Sr12RhAu6 (R-3), 197Au Mössbauer spectrum | r²SCAN | ΔEQ(Au): -1.32 mm/s | principal component of the electric field gradient at the gold site: -11.6 ×10²¹ V/m² | EFG asymmetry parameter η at the Au site: 0.68